Calculated properties

With DFT-LDA, we obtain for monoclinic VSn₂O₆ in C2/m (remark: doubtful: it includes the strain energy of another functional's geometry) an energy of mixing from SnO2 and VO2 in the C2/m structure of 64.40 meV/atom.